Calculated properties

Crystal, Symmetry, Case, Method, Remark, Average Fermi velocity [×10⁵ m/s]
RuY3, Pnma, "r2SCAN-relaxed structure, c < a < b", HSE06 hybrid DFT, -, 2.89
YPdSn, Pnma, "r2SCAN structure, axes b < a < c", r2SCAN meta-GGA, -, 5.62
AlPt2, Pmma, r2SCAN-optimized geometry with lattice parameters b < c < a, DFT (PBEsol), -, 3.48
Y5Si3H, P63/mcm, r2SCAN structure, LAK, "a lower, magnetic state may exist", 2.97
alpha2-ZnAu3, -, "r²SCAN geometry, cell setting with c < b < a", DFT (PBEsol), -, 8.97
In4NiLa, Cmcm, "at the r2SCAN equilibrium geometry, lattice constants ordered a < c < b", HSE06 hybrid DFT, -, 7.87
LiPd2Sn, Fm-3m, r2SCAN structure, r2SCAN meta-GGA, the lattice has imaginary phonons at 295 K in one or more functionals, 9.80
AlB2-type Ga2Ba, P6/mmm, relaxed using the r2SCAN functional, r²SCAN+SOC, -, 4.54